DFT results

1. CaLa3 (P-6m2): GGA-PBEsol elastic constant C33 54.34 GPa, elastic constant C44 9.18 GPa, Drude plasma energy (mean over directions) 3.025 eV, Drude plasma energy (in the basal plane) 3.508 eV, Drude plasma energy (along c) 1.685 eV, resistivity times mean free path, ρλ (mean over directions) 16.47 10⁻¹⁶ Ω m²
2. Cs2KOI (P4/mmm): GGA-PBEsol bulk modulus 18 GPa
3. CaMg2Te3 (Cmcm): optB88-vdW hole mass (harmonic mean over directions) 0.321 m_e
4. BeHg3S4 (I-42m), +1% biaxial strain in the (001) plane: PET-OMAD-S (machine-learned potential) lowest optical phonon at the zone centre (negative if imaginary) 34.21 cm⁻¹